formula, symmetry, theory, remark, mixing enthalpy with respect to Fd-3m SnS2 and Fd-3m SnSe2 [meV/atom]
SnSeS, Imma, WC, doubtful: it includes the strain energy of another functional's geometry, 2.593
ordered SnSe1.75S0.25, R3m, GGA-PBEsol, -, 1.976